Computed values

r2SCAN meta-GGA gives ScHfFe4 [P63mc] a crystallographic density D$_x$ of 8.50 g/cm3, an E$_{compound}$ − E$_{competing}$ phases of 18 meV/atom, an E$_{coh}$ of 5.05 eV atom⁻¹ and a DOS at the Fermi level of 0.32 per eV per atom. a test of r2SCAN+U's magnetic order (no splitting calculated) gives VClF$_2$ [No. 15] a mean AM spin splitting at the HSE06 level of 0.000 eV. DFT (PBEsol) gives V$_4$TiC$_4$ [No. 87] a ΔH$_f$ of -0.7 eV atom⁻¹. PBEsol+DMFT at 600 K with a fixed double counting, paramagnetic predicts that NbCo$_3$N$_4$ [No. 215] (double counting: fixed, kelvin: 600) has a paramagnetic DMFT band gap of 0.0 eV, a DMFT mass enhancement of 2.5, an electronic specific heat coefficient γ per formula unit from dynamical mean-field theory of 64.2 mJ/(mol K²), a largest dynamically screened local magnetic moment along a single axis in the paramagnetic phase (DMFT) of 1.0 Bohr magnetons and a largest equal-time local moment along one axis in DMFT of 1.84 Bohr magnetons.